Simulation summary

Bi8Te3 [#166] by Boltzmann equation in r2SCAN+rVV10 (remark: relaxed again to a volume 9% larger than its try's) -> share of the lattice thermal conductivity that is tunnelling between modes at 300 K by the Boltzmann equation in r2SCAN 8.45 %, mean width of the phonons, as a share of their frequency, in r2SCAN with dispersion forces at 300 K 1.5 %